Calculated properties

crystal  symmetry  case  method  volume [Å³/atom]
ordered Mg0.5Zn0.5Se0.5Te0.5  #25  biaxially strained by +1.5% in the (001) plane  PBEsol  27.5